Simulation summary

Calculations on Sc2Si4O11 [P-1] with SevenNet-l3i5+D3(BJ) (machine-learned potential) (remark: without LO-TO splitting) yield an ω_max(Γ) of 1058 cm-1.
Calculations on CaSnCd2O4 [No. 25] with PBEsol yield a volume of 18 Å³ per atom.
Calculations on MgLaNi2Sb2 [No. 164] (constrained to the MgLaNi2As2 lattice) with LDA yield a density of states within about 0.2 eV of the Fermi energy of 0.483 states/eV per atom.
With r2SCAN, we obtain for Ni4Cu3 [I4/mmm] (-1.5% biaxial strain in the (001) plane) a magnetic moment per atom of 0.3 μB per atom.
With PBEsol, we obtain for V3MoN2 [P3m1] a density of states within about 0.2 eV of the Fermi energy of 0.583 states/eV per atom, a G_Hill of 135.1 GPa, a Young's modulus E in the Hill approximation of 345.8 GPa, a stiffness matrix element C11 of 467.0 GPa, a stiffness matrix element C12 of 107.3 GPa and a stiffness matrix element C13 of 191.6 GPa.
Calculations on VMo2PtSe8 [No. 10] with LDA yield a density of states within about 0.4 eV of the Fermi energy of 0.618 states/eV per atom, a spin polarization near EF of 26.63 % and a largest single-site spin moment (m_max) of 1.278 μB.
Calculations on Rh5TlAl4 [No. 123] (shear strain of +3.6% between the [100] and [001] directions) with MGGAC yield a density of states within about 0.2 eV of the Fermi energy of 0.252 states/eV per atom.
With EAM (force field), we obtain for Pd5Ag4 [No. 12] a G_Hill of 39.43 GPa, a Young's modulus E in the Hill approximation of 108.8 GPa, a Voigt-Reuss-Hill Poisson ratio ν_VRH of 0.379, an isotropic aggregate VP of 4.214 km s⁻¹, a vt (polycrystal) of 1.858 km s⁻¹ and a Debye characteristic temperature from elastic data of 250.1 K.